Calculated properties

Crystal; Space group; Case; Theory; Result; experiment
(HBr)(HI); Pmn21; -; r2SCAN+rVV10; net spin moment 0.00 μB per atom; -
Rb₃Ti₈N₁₂; P3̄m1; -; r2SCAN; "calculated density 4.48 g/cm³; E_compound − E_competing phases 50 meV/atom; energy of cohesion 5.60 eV/atom; DOS at the Fermi level 0.29 per eV per atom"; -
HfV₇S₁₄; P3̄; -; r2SCAN; average volume per atom 18.6 Å³ per atom; -
Sc₂Nb₃Si₄; Pnma; -; r2SCAN; theoretical band gap 0.00 eV; -
InGeSe; R3̄m; -; r2SCAN+rVV10; net spin moment 0.00 μB per atom; -
LiAsTeO₆; P3̄1c; -; HSE06; "theoretical smallest valence-to-conduction band separation at the same k-point 4.93 eV; theoretical Eg (with SOC) 4.72 eV"; -
K₂Zn₆O₇; P4₂/mnm; lithium-for-zinc substitution; r2SCAN+rVV10, against HSE06's band edges; "acceptor ionisation energy (EA − EV) 1.14 eV; ionisation energy of the defect's deepest level with respect to the closer band edge 1.14 eV"; -
Zn₃(BO₃)₂; Pnnm; -; r2SCAN+rVV10, without spin-orbit coupling, over all directions; electron effective mass 0.40 m_e; -
HgNiF₆; R3̄; -; r2SCAN+rVV10; "calculated density 6.38 g/cm³; E_compound − E_competing phases -81 meV/atom; energy of cohesion 3.10 eV/atom"; -
CsLa₂₇As₂₆ (110) surface; Pm3̄m; -; r2SCAN+rVV10; surface energy γ 0.80 J m-2; -
Gd₂MoO₆; I4₁/acd; -; r2SCAN; average volume per atom 13.4 Å³ per atom; -
SiO₂; P1̄; -; r2SCAN+rVV10; "shear elastic modulus 19 GPa; Young's modulus E 41 GPa"; SiO2 (amorphous): shear modulus = 30 GPa, Young's modulus = 73 GPa (bulk)
Sr5NiPd2Zn2; Cmc21; -; r2SCAN; average volume per atom 28.7 Å³ per atom; -
LaCu₃; Cmcm; -; r2SCAN+rVV10; net spin moment 0.00 μB per atom; -
Ni(VO)₂(PO₄)₂; P2₁/c; neutral vanadium vacancy defect; r2SCAN+U; total magnetic moment change ΔM upon vacancy formation 3 Bohr magnetons; -
NaAlO2; P41212; -; HSE06; theoretical smallest valence-to-conduction band separation at the same k-point 5.46 eV; -
Rb₁₂As₄Se₁₁; P1; -; HSE06+D3; ΔEf -1.00 eV/atom; -
Ag₃VSe₄; P4̄3m; -; r2SCAN; ε_elec from r2SCAN 6.25; -
Y₈O₇(O₂)₅; P1̄; -; r2SCAN+rVV10; net spin moment 0.00 μB per atom; -
Hf₇Ti₂Bi₆; P3̄c1; -; r2SCAN; "calculated density 11.00 g/cm³; E_compound − E_competing phases 220 meV/atom; energy of cohesion 4.52 eV/atom; DOS at the Fermi level 0.49 per eV per atom"; -
Sc₈C₃O₅; P4₁32; -; r2SCAN; "shear elastic modulus 133 GPa; Young's modulus E 319 GPa"; -
TaMoO₄; Pbcn; -; HSE06; average volume per atom 11.2 Å³ per atom; -
K₂CuVSe₄; Fddd; -; r2SCAN+rVV10; "calculated density 3.95 g/cm³; E_compound − E_competing phases -17 meV/atom; energy of cohesion 3.76 eV/atom"; -
Zr₇VFeNi₇As₈; Pm; -; PBEsol; "shear elastic modulus 80 GPa; Young's modulus E 208 GPa"; -
RbNaNi₂Rh₂AlSi₃; P4mm; -; r2SCAN+rVV10; "calculated density 4.96 g/cm³; E_compound − E_competing phases 143 meV/atom; energy of cohesion 4.62 eV/atom; DOS at the Fermi level 0.42 per eV per atom"; -
Ni₃PtGe₄ (210) surface; Pm; non-spin-polarized; r2SCAN; surface energy γ 1.34 J m-2; -
Li₂V₆C₁₁; Fmmm; -; r2SCAN; average volume per atom 10.0 Å³ per atom; -
Ta₄C₃; Pm3̄m; -; r2SCAN; ΔEf -0.54 eV/atom; -
AcP; Fm3̄m; -; r2SCAN; B0 70 GPa; -
MgSeO₃·3H₂O; P2₁3; -; HSE06; theoretical band gap 6.59 eV; -
La2Tm3Ru2; P-1; (101) surface; r2SCAN; surface energy γ 0.95 J m-2; -
AcCdSbSe; Pmmn; (110) surface; r2SCAN+rVV10; surface energy γ 0.72 J m-2; -